{"formula": "monoclinic HfO2", "sg": "P21/c", "case": "Y on Hf's site next to Y on Hf's site", "xc": "PBE0", "complex binding energy for Y_Hf^0 + Y_Hf^0 → (Y_Hf–Y_Hf)^0 (energy cost of separating the pair) [eV]": 0.33, "complex binding energy for Y_Hf^- + Y_Hf^0 → (Y_Hf–Y_Hf)^- (energy cost of separating the pair) [eV]": 0.14, "complex binding energy for Y_Hf^- + Y_Hf^- → (Y_Hf–Y_Hf)^2- (energy cost of separating the pair) [eV]": -0.19}